Calculated properties

formula, symmetry, functional, energy of mixing from ZnMoS4 and ZnWS4 in the P2/c structure [meV/atom]
WMoZn₂S₈, "P2, no. 3", r2SCAN+rVV10+SOC, -0.111